DFT results

amorphous SiO₂ with 4.1 OH/nm², reaction O-H* + Hf(NEtMe)4 → O-Hf(NEtMe)3* + HNEtMe (Hf(NEtMe)4 = tetrakis(ethylmethylamido)hafnium) at a full inhibitor layer of bis(dimethylamino)dimethylsilane (bound by SiMe2(NMe2)2 + H* → SiC4H12N* + C2H7N; 2.1 per nm²), less one molecule per cell,, 1.45 nm² supercell, gas pressure 10 Pa by transition-state theory on optB88-vdW//r2SCAN+rVV10 (remark: not checked against measurements; one patch of a glass that a learned potential made; the reference layer relaxed to a lower form; the slab has a lower form; with estimated vibrations) => Ea(from adsorbed state, 250 °C) in the Arrhenius rate law 0.23 eV, log10 k_fwd (k_fwd in s⁻¹, adsorbed reactant) at 250 °C 11.0, log10 of the backward rate constant (s⁻¹) at 250 °C 3.9, log10 of the reactive sticking probability at 250 °C 0.0